First-principles data

Mo2WSe2S4 in P3m1; HSE06; electronic part of the relative permittivity (ε_el) 10.9; refraction index 3.31; birefringence Δn 1.496; electronic zero-frequency reflectivity R(0) 0.287; high-frequency polarizability α_∞ 32.1 Å³ per formula unit
Cr3(P2O7)2 in P-1; HSE06; electronic part of the relative permittivity (ε_el) 3.10; refraction index 1.76; birefringence Δn 0.037; electronic zero-frequency reflectivity R(0) 0.076; high-frequency polarizability α_∞ 23.3 Å³ per formula unit
SnGa4O7 in Pmn21; r2SCAN; electronic part of the relative permittivity (ε_el) 3.54; lattice contribution to the static dielectric constant 4.95; refraction index 1.88; birefringence Δn 0.051; electronic zero-frequency reflectivity R(0) 0.094; high-frequency polarizability α_∞ 19.1 Å³ per formula unit
Zr2SrBaO6 in Cmmm; HSE06; electronic part of the relative permittivity (ε_el) 4.13; refraction index 2.03; birefringence Δn 0.009; electronic zero-frequency reflectivity R(0) 0.116; high-frequency polarizability α_∞ 17.6 Å³ per formula unit